{"compound": "gas-phase dissociation Si(iBu)F2 → Si(iBu)F + F", "method": "CCSD(T)//ωB97X-D3(BJ)", "remark": "not checked against measurements", "ΔE_diss(0 K) [eV]": 5.16}
{"compound": "layered hexagonal (held flat) Ga0.75Sc0.25N with Lu on 4.17% of the cation sites", "system": "stress-free, one quasi-random Ga34Sc12Lu2N48 cell", "method": "HSE06 on r²SCAN+rVV10 geometries", "remark": "this method missed its lab check", "computed E_gap (counting any defect levels) [eV]": 2.67}
{"compound": "polar orthorhombic Hf₀.₅Zr₀.₅O₂ (space group Pca2_1) with 6.25% of the cations replaced by Y and 6.25% by Ta", "system": "(001) film, εxx = εyy = 0%, single SQS cell (Hf₁₄Zr₁₄Y₂Ta₂O₆₄)", "method": "LDA", "remark": "not checked against measurements", "cell length a [Å]": 5.202, "lattice constant b [Å]": 5.007, "c-axis lattice parameter [Å]": 5.024}
{"compound": "amorphous Ga-Zn oxide (Ga:Zn = 2:1)", "system": "Ga atom (neighbours O at 1.80, 1.81, 1.87 and 1.95 Å; nearest metal Ga at 3.10 Å; 3.39 Å from the defect) at interstitial H (charge 0; as H on metal; nearest metals Zn at 1.7 Å, Zn at 2.8 Å, Ga at 3.2 Å, Ga at 3.3 Å and Ga at 3.4 Å)", "method": "LAK on r²SCAN geometries", "remark": "a learned potential made the glass; the isotropic part lacks core polarization; this form is never the stable one in HSE06", "a_iso for ⁶⁹Ga [MHz]": -12.4, "smallest-magnitude ⁶⁹Ga A-tensor principal value [MHz]": -11.4, "⁶⁹Ga hyperfine coupling Ayy (intermediate-magnitude principal value) [MHz]": -12.7, "⁶⁹Ga HFC tensor principal value of greatest magnitude [MHz]": -13.0}
{"compound": "amorphous InGaZnO4 of low density (5.53 g/cm³)", "system": "Zn atom (neighbours O at 1.84, 1.90 and 2.02 Å; nearest metal Zn at 2.88 Å; 2.37 Å from the defect) at an O vacancy (charge +2; the missing O was bonded to 1 In, 1 Ga and 1 Zn; nearest metals Zn at 2.4 Å, In at 2.5 Å, Ga at 2.7 Å, Zn at 3.0 Å and In at 3.2 Å)", "method": "r2SCAN", "remark": "such values missed their lab check; a learned potential made the glass; the sign means little, as η is near 1", "nuclear quadrupole coupling constant C_Q of ⁶⁷Zn [MHz]": 43.4, "asymmetry parameter of the nuclear quadrupole interaction": 0.91}
{"compound": "gas-phase conversion of NbF₅ to NbF₄I via protonolysis by HI with release of HF", "method": "ωB97X-D3(BJ)", "S(TS) − S(separated reactants) at 298 K and 1 bar on the singlet spin surface [J/(mol K)]": -138.2, "zero-point energy of the singlet transition state relative to the separated reactants [kJ mol⁻¹]": -0.4}
{"compound": "unsupported 8-cation-layer (011) slab cleaved from ferroelectric o-Hf₀.₅Zr₀.₅O₂ (Pca21)", "system": "polar c axis, alternating Hf/Zr planes, 3 × (O → 2 F) per 37 Å² surface cell on each side", "method": "LDA on r²SCAN+rVV10 geometries", "remark": "not checked against measurements; includes the effect of the field from its faces' net charge; rough, as the bare film leaves this phase", "E(products) − E(reactants) per O replaced by 2 F when the clean slab reacts with HF and liberates H₂O [eV]": -1.802}
{"compound": "the reaction Ru(PhEt)(chd)* → Ru(cyclo[CH2CHCHCHCHCH])(PhEt)* + H* on Ru(0001) precovered with 1.3 PhEt per nm²", "system": "1.59 nm² cell, PhEt: ethylbenzene, chd: 1,3-cyclohexadiene", "method": "RPBE//rev-vdW-DF2", "remark": "any barrier to entering the layer is left out", "TS energy vs. gas-phase reactant [eV]": 1.69}
{"compound": "Zr(NMe2)4 adsorbed on β-Si3N4(0001) with 6.0 F and 6.0 NH per nm²", "system": "coverage 0.67 per nm², reacted: split into ZrC6H18N3F (with F from the surface, unbound) and C2H6N (on Si), 1 Zr-N bond opened", "method": "ωB97M-V//r²SCAN+rVV10", "remark": "not checked against measurements; other products may be lower", "adsorption energy of the reacted state relative to the gas-phase molecule (negative if exothermic) [eV]": -1.56}
{"compound": "yttrium replacing hafnium paired with a vacancy of oxygen at the 180-degree domain wall on (100) in polar orthorhombic (Pca21) HfO₂", "system": "with the tetragonal pattern reversed and the polar layers in register, charge +1, defect at (0, 0, 0) and (-0.25, -0.25, 0.25) of the non-polar parent's cell, 3-fold O site, one defect per 51 Å² of wall", "method": "PBEsol on r²SCAN+rVV10 geometries", "remark": "not checked against measurements; uncorrected for its images' field, which can attract the wall", "magnitude of the energy change of the defect from one domain to the other [eV]": 0.000}
{"compound": "nitrogen incorporated in place of oxygen in an amorphous In-Zn-O network (In-to-Zn ratio of 5 to 1)", "system": "In–O bond distances of 2.09, 2.10 and 2.16 Å at this oxygen site before the defect is introduced", "method": "HISS", "remark": "a learned potential made the glass; not checked against measurements, and a related check on crystals missed; one site in one model; may include the glass's own relaxation", "(+/-) thermodynamic transition level below the conduction band edge [eV]": 0.53, "(+/-) thermodynamic transition level above the valence band edge [eV]": 2.28}
{"compound": "gas-phase reaction ScPh3 → ScPh2 + Ph", "method": "a collision-limit estimate on r²SCAN-D4//PBE0-D3(BJ)", "remark": "not checked against measurements", "log10 of the upper-bound first-order rate constant (s⁻¹) in the high-pressure limit at 200 °C": -15.8, "log10 of the upper-bound first-order rate constant (s⁻¹) in the high-pressure limit at 300 °C": -9.6, "log10 of the upper-bound first-order rate constant (s⁻¹) in the high-pressure limit at 400 °C": -5.1}